First-principles data

Compound, Symmetry, Theory, Lowest ω_opt(Γ) (< 0 if imaginary) [cm⁻¹]
Zr-Ta compound ZrTa, P-3m1, GGA-PBE, -85.24